Compound  Space group  Case  Method  HSE06 conduction band offset at the most stable surface relative to rutile TiO2 [eV]  HSE06 hole injection barrier from rutile TiO2 [eV]  Lower of the electron and hole barriers from rutile TiO2 at the HSE06 level [eV]
Hf2Br6Cl  P-1  (001) facet, against: TiO2  band alignment (HSE06, as a correction to r²SCAN+rVV10)  0.98  -3.25  -3.25